F at the coincidence interface of Ru(0001) with β-Si₃N₄(0001), substituting on the most open Ru site, one solute atom per 1.58 nm², matched at 25:3 surface cells, rotated by 30°, Si3N4 strained by 2.6% and 2.6%; r²SCAN (remark: not checked against measurements; an idealized interface, with no sites tried inside the Si3N4; the solute relaxes over 1 Å off that site); segregation energy from a substitutional site in bulk Ru (negative if bound) -3.02 eV
Mg at the Ru(0001)/TiN(111) coincidence interface with N-terminated TiN, substituting for Ru 0.8 Å from the interface plane, one solute atom per 1.01 nm², matched at 16:13 surface cells, rotated by 13.9°, TiN strained by 0.3% and 0.3%; r²SCAN (remark: not checked against measurements; an idealized interface, with no sites tried inside the TiN); segregation energy from a substitutional site in bulk Ru (negative if bound) -2.14 eV
chromium at the (112̄1)[11̄00] symmetric tilt grain boundary in hcp ruthenium, substituting on the most open Ru site, one solute atom per 0.84 nm²; r²SCAN (remark: this method missed its lab check); segregation energy from a substitutional site in bulk Ru (negative if bound) -0.24 eV
germanium segregated at the Ru(0001)∥O-terminated α-quartz SiO₂(0001) coincidence interface, substituting on the most open Ru site, one solute atom per 0.82 nm², matched at 13:4 surface cells, rotated by 13.9°, SiO2 strained by -0.9% and -0.9%; r²SCAN (remark: not checked against measurements; an idealized interface, with no sites tried inside the SiO2); segregation energy from a substitutional site in bulk Ru (negative if bound) -1.12 eV
Cl segregated to the coincidence interface between Ru(0001) and N-terminated TaN(0001) in the WC structure, one solute atom per 1.01 nm², matched at 16:13 surface cells, rotated by 13.9°, TaN strained by 2.2% and 2.2%; RPBE (remark: not checked against measurements; an idealized interface, with no sites tried inside the TaN); segregation energy from a substitutional site in bulk Ru (negative if bound) (most stable site) -2.18 eV
Mg at the coincidence-site interface formed by Ru(0001) and 3C-SiC(111) with Si termination, substituting for Ru 1.2 Å from the interface plane, one solute atom per 0.76 nm², matched at 4:3 surface cells, rotated by 30°, SiC strained by 1.4% and 1.4%; r²SCAN (remark: not checked against measurements; an idealized interface, with no sites tried inside the SiC); segregation energy from a substitutional site in bulk Ru (negative if bound) -0.53 eV
zinc at the coincidence-lattice interface between Ru(0001) and the N-terminated (0001̄) face of wurtzite-structure AlN, substituting on the most open Ru site, one solute atom per 0.76 nm², matched at 4:3 surface cells, rotated by 30°, AlN strained by 0.5% and 0.5%; r²SCAN (remark: not checked against measurements; an idealized interface, with no sites tried inside the AlN); segregation energy from a substitutional site in bulk Ru (negative if bound) -0.82 eV
Zr at the Ru(0001)/bcc Ta(110) coincidence interface, substituting on the most open Ru site, one solute atom per 0.76 nm², matched at 6:5 surface cells, rotated by 19.5°, Ta strained by 0.2% and -1.8%; r²SCAN (remark: not checked against measurements; an idealized interface, with no sites tried inside the Ta); segregation energy from a substitutional site in bulk Ru (negative if bound) 0.10 eV